According to PET-OMat-S (machine-learned potential), Ba$_{2}$MnTeO$_{6}$ in Fm-3m, no. 225 has a speed of sound (longitudinal, polycrystalline) of 5.516 km s⁻¹, an aggregate shear-wave velocity V$_{S}$ of 3.069 km s⁻¹ and a Θ$_{D}$ (elastic) of 417.4 K. According to SevenNet-0+D3(BJ) (machine-learned potential), C$_{12}$H$_{12}$S$_{4}$ in P2$_{1}$/c, no. 14 (at a pressure of 2 GPa) has a lowest optical phonon frequency at Γ (imaginary shown as negative) of 15.44 cm⁻¹.